DFT results

Au2ZrAl (Fm-3m) by r2SCAN meta-GGA → mass per unit volume 11.78 g/cm³, signed distance to the hull of all other phases (positive above) 39 meV atom⁻¹, E_coh 4.61 eV atom⁻¹, total density of states (TDOS) at EF 0.30 per eV per atom
Cu2MgSnS4 (Pmn21), temperature: 300, bands: hse06, carriers: holes, doping: 19 by perturbation theory (r²SCAN) → ε∞ used in AMSET 7.6